{"compound": "Fe3Te8", "space_group": "R-3", "system": "Fe-site Mn, 1 in 9", "method": "r²SCAN", "mean density of states in a window of roughly ±0.4 eV centred on E_F [states/eV per atom]": 0.404, "total magnetic moment per cell [μ_B]": 14.97, "largest local magnetic moment (spin contribution) [μ_B]": 4.088}
{"compound": "La3Rh2Pt7", "space_group": "C2/m", "system": "neutral Pt vacancy (6-fold site), 36-atom cell", "method": "optB88-vdW", "mean density of states in a window of roughly ±0.4 eV centred on E_F [states/eV per atom]": 0.782}
{"compound": "VMoMn4", "space_group": "F-43m", "method": "LDA", "mean density of states in a window of roughly ±0.4 eV centred on E_F [states/eV per atom]": 1.439}
{"compound": "MnCo2Ge", "space_group": "Fm-3m", "system": "Co-site As, 6.25% As", "method": "r2SCAN+rVV10", "mean density of states in a window of roughly ±0.4 eV centred on E_F [states/eV per atom]": 0.359, "near-E_F spin polarization [%]": 39.04, "total magnetic moment per cell [μ_B]": 42.11, "largest local magnetic moment (spin contribution) [μ_B]": 3.345}
{"compound": "Ta2Nb3Te4", "space_group": "Cm", "method": "PBEsol", "mean density of states in a window of roughly ±0.4 eV centred on E_F [states/eV per atom]": 0.610, "G_Hill [GPa]": 45.47, "VRH-averaged elastic modulus E [GPa]": 119.0, "ω_max(Γ) of the simulation cell [cm^-1]": 240.3, "Poisson's ratio ν_H in the Hill approximation": 0.308, "longitudinal sound velocity v_l (polycrystalline) [km s⁻¹]": 4.045}
{"compound": "Zr5Sn3P", "space_group": "P63/mcm", "method": "SG4", "mean density of states in a window of roughly ±0.4 eV centred on E_F [states/eV per atom]": 0.528}
{"compound": "ScNi4Ga", "space_group": "Cmmm", "system": "neutral vacancy on the Sc sublattice, 36-atom cell", "method": "r2SCAN+rVV10", "mean density of states in a window of roughly ±0.4 eV centred on E_F [states/eV per atom]": 0.738}
{"compound": "ZnWN2", "space_group": "P63mc", "method": "r²SCAN", "mean density of states in a window of roughly ±0.4 eV centred on E_F [states/eV per atom]": 0.040}
{"compound": "ordered CaIrGe0.5Si0.5", "space_group": "P4mm", "system": "neutral Ir-on-Ge antisite defect, 24-atom cell", "method": "OFR2", "mean density of states in a window of roughly ±0.4 eV centred on E_F [states/eV per atom]": 0.457}
{"compound": "Sc9Ga3O2", "space_group": "P-3m1", "method": "N12", "mean density of states in a window of roughly ±0.4 eV centred on E_F [states/eV per atom]": 0.880}
{"compound": "Ti2In5", "space_group": "P4/mbm", "system": "In-site Mg (site 2 of 2), 1 in 20", "method": "r²SCAN", "mean density of states in a window of roughly ±0.4 eV centred on E_F [states/eV per atom]": 0.660}
{"compound": "CsNi2F6", "space_group": "I41/amd", "method": "PBEsol", "mean density of states in a window of roughly ±0.4 eV centred on E_F [states/eV per atom]": 0.342, "near-E_F spin polarization [%]": 17.87, "largest local magnetic moment (spin contribution) [μ_B]": 1.243}
{"compound": "HfNb2Se6", "system": "2D sheet", "method": "r²SCAN", "mean density of states in a window of roughly ±0.4 eV centred on E_F [states/eV per atom]": 0.498}
{"compound": "χ-WCo3", "system": "W-site Nb, 1 in 6", "method": "BLYP", "mean density of states in a window of roughly ±0.4 eV centred on E_F [states/eV per atom]": 0.850, "near-E_F spin polarization [%]": -5.87, "total magnetic moment per cell [μ_B]": 5.537, "largest local magnetic moment (spin contribution) [μ_B]": 0.385}
{"compound": "BaAlP2O8", "space_group": "P-3m1", "method": "PBEsol", "mean density of states in a window of roughly ±0.4 eV centred on E_F [states/eV per atom]": 0.501, "G_Hill [GPa]": 45.14, "VRH-averaged elastic modulus E [GPa]": 114.3, "C11 [GPa]": 197.7, "C12 [GPa]": 87.22, "C13 [GPa]": 39.42}
{"compound": "Cr23C6", "space_group": "Fm-3m", "system": "Mg substituting for Cr (4-fold site), 1 in 23", "method": "PBEsol", "mean density of states in a window of roughly ±0.4 eV centred on E_F [states/eV per atom]": 0.879}
{"compound": "SrPdIn", "space_group": "Pnma", "system": "Pd-site Cd, 1 in 8", "method": "PBEsol", "mean density of states in a window of roughly ±0.4 eV centred on E_F [states/eV per atom]": 0.501}
{"compound": "ordered PtSe1.8Te0.2", "space_group": "P3m1", "system": "neutral vacancy on the Se sublattice (site 2 of 9), 60-atom cell", "method": "HSE06+D3(BJ)", "mean density of states in a window of roughly ±0.4 eV centred on E_F [states/eV per atom]": 0.177}
{"compound": "NbPdGe", "space_group": "P-62m", "system": "neutral Nb-on-Pd antisite, 27-atom cell", "method": "r2SCAN+SOC", "mean density of states in a window of roughly ±0.4 eV centred on E_F [states/eV per atom]": 0.601}
{"compound": "AuAl", "space_group": "P-6m2", "system": "Al-site Ge, 1 in 12", "method": "optB88-vdW", "mean density of states in a window of roughly ±0.4 eV centred on E_F [states/eV per atom]": 0.285}
{"compound": "Ti8CN4", "space_group": "P-4m2", "method": "SCAN+rVV10", "mean density of states in a window of roughly ±0.4 eV centred on E_F [states/eV per atom]": 0.513}
{"compound": "Ti4V3C2N5", "space_group": "P-1", "system": "neutral vacancy on the vanadium sublattice (next to 2 C and 4 N), 28-atom cell", "method": "HSE06", "mean density of states in a window of roughly ±0.4 eV centred on E_F [states/eV per atom]": 0.241}
{"compound": "CuGa4Al", "space_group": "I4/mcm", "method": "LDA", "mean density of states in a window of roughly ±0.4 eV centred on E_F [states/eV per atom]": 0.323}
{"compound": "BaPt4Ge12", "space_group": "Im-3", "system": "Pt-site Al, 1 in 8", "method": "HSE12", "mean density of states in a window of roughly ±0.4 eV centred on E_F [states/eV per atom]": 0.373}
{"compound": "dhcp FeH", "space_group": "P63/mmc", "system": "Co substituting for Fe (site 1 of 2), 6.25% Co", "method": "r²SCAN", "mean density of states in a window of roughly ±0.4 eV centred on E_F [states/eV per atom]": 0.405, "near-E_F spin polarization [%]": -57.49, "total magnetic moment per cell [μ_B]": 39.13, "largest local magnetic moment (spin contribution) [μ_B]": 2.674}
{"compound": "MnNiGe", "space_group": "Cmcm", "method": "r²SCAN", "mean density of states in a window of roughly ±0.4 eV centred on E_F [states/eV per atom]": 0.530, "near-E_F spin polarization [%]": -31.54, "largest local magnetic moment (spin contribution) [μ_B]": 3.843}
{"compound": "ScGe2", "space_group": "Cmcm", "system": "Ge-site Ga (next to 2 Ge and 6 Sc), 1 in 36", "method": "r2SCAN+SOC", "mean density of states in a window of roughly ±0.4 eV centred on E_F [states/eV per atom]": 0.400}
{"compound": "In4N2PAs", "space_group": "R3m", "method": "HSE06", "mean density of states in a window of roughly ±0.4 eV centred on E_F [states/eV per atom]": 0.068}
{"compound": "ScNi2Ge3", "space_group": "Fmmm", "system": "Ni-site Co (5-fold site), 1 in 8", "method": "LDA", "mean density of states in a window of roughly ±0.4 eV centred on E_F [states/eV per atom]": 0.549}
{"compound": "Sn4AsTe7", "space_group": "P-3m1", "system": "Te-site Br (site 4 of 4), 1 in 21", "method": "optB88-vdW", "mean density of states in a window of roughly ±0.4 eV centred on E_F [states/eV per atom]": 0.403}
{"compound": "HfCo2Ga", "space_group": "P63/mmc", "system": "Hf-site W, 12.5% W", "method": "HSE06", "mean density of states in a window of roughly ±0.4 eV centred on E_F [states/eV per atom]": 0.506}
{"compound": "Ti6Al3C2N", "space_group": "P6322", "method": "LDA", "mean density of states in a window of roughly ±0.4 eV centred on E_F [states/eV per atom]": 0.418}